- monoclinic Al5N2PSbAs [Cm, #8]: SevenNet-l3i5 (machine-learned potential) K0 68 GPa
- hexagonal RuY6Sb2 [P-62m, #189], neutral Ru self-interstitial, 27-atom cell, from the pure elements: r2SCAN+SOC (remark: doubtful: it includes the strain energy of another functional's geometry) formation energy 0.4 eV
- tetragonal Ag3Au4Pd [I4/mmm, #139], (100) slab, 6.1 Å film: HSE06 hybrid DFT calculated band gap 0.0 eV
- tetragonal RuTa5 [P4/mmm, #123]: r2SCAN+SOC electronic density of states near the Fermi level (within about 0.2 eV) 0.714 states/eV per atom